DFT results

## HfPdAg (I4mm), +1% uniaxial strain along [110]
HSE06 results
density of states within about 0.2 eV of the Fermi level: 0.258 states/eV per atom
mean Fermi velocity: 7.294 10⁵ m/s

## Ga₄AlBAs₆ (P3m1), (112̄0) biaxial strain, ε = +1%
HSE06 results
calculated band gap: 0.64 eV

## Ti₂V₆C₄AsP₃ (Cm)
r2SCAN results
volume: 11.6 Å³ per atom

## intermetallic RhNi₇ (Fm3̄m)
GAM results
density of states within about 0.2 eV of the Fermi level: 1.720 states/eV per atom
spin polarisation near the Fermi level: -82.05 %
largest spin moment on one atom: 0.868 μB